First-principles data

When H_i in α-quartz silica (space group P3221, #154) (defect charge of +1) is calculated with DFT (r2SCAN), the Si Bader charge (mean of 2 atoms, 2.9 Å from defect centre) is 3.23 e, the net Bader charge of one oxygen atom located 2.9 Å from the centre of the defect is -1.62 e, the O Bader charge (mean of 2 atoms, 3.2 Å from defect centre) is -1.61 e, the net Bader charge of one oxygen atom located 3.4 Å from the centre of the defect is -1.61 e and the O Bader charge (mean of 2 atoms, 3.5 Å from defect centre) is -1.60 e.
When a surface Si atom (bonded to 3 Si, and to S of the adsorbate; 0.5 Å below the adsorbate-free surface's top heavy atom) beside intact adsorbed H2S on bare Si(100), with buckled dimers (p(2×2)) (coverage 0.85 per nm²) is calculated with r2SCAN on r2SCAN+rVV10 geometries (remark: at best metastable, as a reacted form is lower), the Bader charge on Si in the ground state is 0.04 e and the final-state partial charge on Si from Bader analysis, including the charge of the core hole is -0.80 e.